{"formula": "Σ15 (5-12)[11-2] symmetric tilt grain boundary in fcc Al", "xc": "r2SCAN meta-GGA", "shortest Al-Al contact [Å]": 2.51}